{"formula": "La2LiO6Ta", "sg": "P21/c", "case": "hole carriers", "xc": "HSE06 + SOC", "peak thermoelectric power factor per relaxation time at 300 K [×10¹⁰ W/(m K² s)]": 18, "peak thermoelectric power factor per relaxation time at 600 K [×10¹⁰ W/(m K² s)]": 18, "peak thermoelectric power factor per relaxation time at 900 K [×10¹⁰ W/(m K² s)]": 17}
{"formula": "AsLi", "sg": "P21/c", "case": "hole carriers", "xc": "HSE06 + SOC", "Seebeck coefficient (1e+18 cm⁻³ doping, 300 K) [uV/K]": 499, "Seebeck coefficient (1e+19 cm⁻³ doping, 300 K) [uV/K]": 302, "Seebeck coefficient (1e+20 cm⁻³ doping, 300 K) [uV/K]": 119, "Seebeck coefficient (1e+21 cm⁻³ doping, 300 K) [uV/K]": 30}